First-principles data

Task: estimate the MN12-SX result for Sb2AsS2 (C2/m).
Answer: calculated smallest direct gap 1.049 eV

Q: What does HSE06 give for LiZrCoSi (F-43m)?
A: The calculated smallest direct gap is 2.503 eV, the hole mass (harmonic mean over directions) is 0.998 m_e, the shear modulus (Hill average) is 98.25 GPa, the Young's modulus (Hill average) is 244.0 GPa, the elastic constant C11 is 275.7 GPa and the elastic constant C12 is 98.23 GPa.

Task: estimate the HSE06+D3 result for monoclinic C6Cl2N2S4 (P21/c, No. 14) (-1.2% biaxial strain in the (001) plane).
Answer: calculated smallest direct gap 1.569 eV and hole mass (harmonic mean over directions) 4.137 m_e

Q: What does evGW0@r²SCAN give for monoclinic ordered Hf0.8Zr0.2S2 (C2/m, No. 12) (+3% shear strain between [010] and [001])?
A: The calculated smallest direct gap is 2.057 eV.

Task: estimate the r2SCAN result for tetragonal Cs2CdGeO4 (I-4, No. 82).
Answer: calculated smallest direct gap 3.189 eV

Q: What does HSE06+D3(BJ) give for triclinic C30H36Br2N2O4 (P-1, No. 2) (at 0.5 GPa)?
A: The calculated smallest direct gap is 2.605 eV.

Task: estimate the HSE06 result for monoclinic Li3PTe2S2 (Pc, No. 7).
Answer: calculated smallest direct gap 2.156 eV

Task: estimate the B3PW91 result for RbKAg2Te2 (P-3m1).
Answer: calculated smallest direct gap 1.657 eV

Task: estimate the DD-r²SCANH result for orthorhombic Na2SiS3 (Cmc21, No. 36) (on the lattice of Ag2SiS3).
Answer: calculated smallest direct gap 5.302 eV

Task: estimate the HISS+SOC result for rhombohedral ordered Ba0.5Sr0.5ZrO3 (R3m, No. 160) (at 10 GPa) (remark: doubtful: the cell's symmetry or starting geometry may have kept it from a lower structure).
Answer: calculated smallest direct gap 5.760 eV

Q: What does HSE06+D3 give for monoclinic ordered Hf0.8Zr0.2S0.2Se1.8 (Cm, No. 8)?
A: The calculated smallest direct gap is 1.380 eV.

Q: What does HSE06+D3 give for orthorhombic chlorine azide (Cmc21, No. 36) (at 2 GPa)?
A: The calculated smallest direct gap is 3.696 eV.

Q: What does HSE06 give for BaRhO6I (P312) (at 10 GPa) (remark: doubtful: two programs disagree under PBEsol)?
A: The calculated smallest direct gap is 4.058 eV.

Q: What does HSE06+D3(BJ) give for rhombohedral P8S9 (R-3m, No. 166)?
A: The calculated smallest direct gap is 0.687 eV.

Task: estimate the HSE06 result for PtSSe (P63mc) (on the lattice of HfSSe).
Answer: calculated smallest direct gap 1.795 eV and hole mass (harmonic mean over directions) 1.096 m_e

Q: What does B3PW91 give for LaAlGeN2O2 (P3m1)?
A: The calculated smallest direct gap is 2.742 eV.

Task: estimate the WC result for orthorhombic Ba4BiI5 (Immm, No. 71) (+2.25% shear strain between [010] and [001]).
Answer: calculated smallest direct gap 1.625 eV

Q: What does HSE06 give for orthorhombic Ga2PN (Amm2, No. 38)?
A: The calculated smallest direct gap is 0.828 eV.

Task: estimate the r2SCAN result for monoclinic KFeSe2 (C2/c, No. 15) (-0.75% biaxial strain in the (001) plane).
Answer: calculated smallest direct gap 1.199 eV

Q: What does rVV10 give for triclinic C10H14MgN4O8 (P-1, No. 2) (+1.5% biaxial strain in the (001) plane, other dimensions held)?
A: The calculated smallest direct gap is 3.141 eV.

Task: estimate the HSE06 result for cubic SrPbGe2O6 (Fm-3m, No. 225).
Answer: calculated smallest direct gap 1.893 eV

Task: estimate the HSE06+D3(BJ) result for triclinic Ge3H10Cl2N2O4 (P-1, No. 2).
Answer: calculated smallest direct gap 5.752 eV

Q: What does HSE06+D3 give for rhombohedral TiSnPtS6 (R3, No. 146) (+1% biaxial strain in the (0001) plane)?
A: The calculated smallest direct gap is 1.754 eV, the hole mass (harmonic mean over directions) is 0.968 m_e, the energy relative to the unstrained cell is 1.797 meV/atom and the mean in-plane stress, positive in tension is 1.496 GPa.

Task: estimate the HSE06 result for monoclinic Ag3P11 (Cm, No. 8) (-1.5% biaxial strain in the (001) plane).
Answer: calculated smallest direct gap 1.904 eV